## ZnAlSbTe [R3m]
r2SCAN+rVV10 results
density: 4.94 g/cm³
energy above competing phases: 9 meV/atom
cohesive energy: 3.04 eV/atom

## Hf3Ti2Al3 [P6_3/mcm]
r2SCAN results
density: 7.91 g/cm³
energy above competing phases: 14 meV/atom
cohesive energy: 5.29 eV/atom
states at Fermi level: 0.86 per eV per atom

## MgZrAu4 [C2/m]
r2SCAN results
density: 13.73 g/cm³
energy above competing phases: 30 meV/atom
cohesive energy: 4.10 eV/atom
states at Fermi level: 0.35 per eV per atom

## Lu4Zr3O12 [P-1]
r2SCAN results
density: 8.04 g/cm³
energy above competing phases: -16 meV/atom
cohesive energy: 7.42 eV/atom

## NaFeO2 [P41212]
r2SCAN+U results
density: 3.31 g/cm³
energy above competing phases: 10 meV/atom
observed: NaFeO2 (phase not stated): density = 4.05 g/cm³

## wurtzite LiBr [P63mc]
r2SCAN+rVV10 results
density: 2.94 g/cm³
energy above competing phases: 13 meV/atom
cohesive energy: 3.27 eV/atom
observed: LiBr (Fm-3m): density = 3.46 g/cm³ (theoretical density), cohesive energy = 622.48 kJ/mol (298.15 K, atomisation enthalpy at 298 K)

## SrZn3Ga [I-4m2]
r2SCAN results
density: 5.85 g/cm³
energy above competing phases: 37 meV/atom
cohesive energy: 2.13 eV/atom
states at Fermi level: 0.41 per eV per atom

## Zr2TiSi2 [P4/mbm]
r2SCAN results
density: 5.35 g/cm³
energy above competing phases: 21 meV/atom
cohesive energy: 5.98 eV/atom
states at Fermi level: 0.39 per eV per atom

## Li3SbS4 [Pmn21]
r2SCAN results
density: 2.56 g/cm³
energy above competing phases: -29 meV/atom
cohesive energy: 3.37 eV/atom

## CuGa3As2Se2 [P-4m2]
r2SCAN+rVV10 results
density: 5.47 g/cm³
energy above competing phases: 10 meV/atom
cohesive energy: 3.59 eV/atom

## Sc10Ga3Sb3 [P-62m]
r2SCAN+rVV10 results
density: 4.90 g/cm³
energy above competing phases: -4 meV/atom
cohesive energy: 4.55 eV/atom
states at Fermi level: 0.57 per eV per atom

## CaMnC [P4/nmm]
r2SCAN+rVV10 results
density: 3.65 g/cm³
energy above competing phases: 44 meV/atom
cohesive energy: 4.58 eV/atom
states at Fermi level: 0.25 per eV per atom

## AgGaTeS [Cc]
r2SCAN+rVV10 results
density: 5.52 g/cm³
energy above competing phases: 27 meV/atom
cohesive energy: 3.38 eV/atom

## Sc3SnC [Pm-3m]
r2SCAN results
density: 4.77 g/cm³
cohesive energy: 5.49 eV/atom
states at Fermi level: 0.507 per eV per atom

## Hf2Pd2Au [Cmcm]
LDA results
density: 14.92 g/cm³
energy above competing phases: 35 meV/atom
states at Fermi level: 0.53 per eV per atom

## Ag2InGaTe4 [I-4]
r2SCAN results
density: 5.84 g/cm³
energy above competing phases: 2 meV/atom
cohesive energy: 2.86 eV/atom

## Ni6Pt5 [P1], non-spin-polarized
r2SCAN results
density: 15.68 g/cm³
cohesive energy: 5.13 eV/atom
states at Fermi level: 2.269 per eV per atom

## Ni2V2O7 [C2/m]
r2SCAN+U results
density: 4.24 g/cm³
energy above competing phases: 51 meV/atom

## BaNb15N20 [Cm]
r2SCAN results
density: 6.92 g/cm³
energy above competing phases: 180 meV/atom
cohesive energy: 6.47 eV/atom
states at Fermi level: 0.18 per eV per atom

## MgNiO2 [P4/mmm]
r2SCAN+U results
density: 5.20 g/cm³
energy above competing phases: -5 meV/atom

## SmPtGa3 [I-4m2]
r2SCAN results
density: 9.94 g/cm³
energy above competing phases: 73 meV/atom
states at Fermi level: 0.38 per eV per atom

## CsFeMo2O8 [P-3m1]
r2SCAN+U results
density: 3.71 g/cm³
energy above competing phases: -11 meV/atom

## CeMgCu2 [P6_3/mmc]
r2SCAN results
density: 6.13 g/cm³
energy above competing phases: 22 meV/atom
cohesive energy: 3.48 eV/atom
states at Fermi level: 1.03 per eV per atom

## RbRu2S2 [I4/mmm]
r2SCAN results
density: 5.73 g/cm³
energy above competing phases: -5 meV/atom
cohesive energy: 4.54 eV/atom
states at Fermi level: 0.26 per eV per atom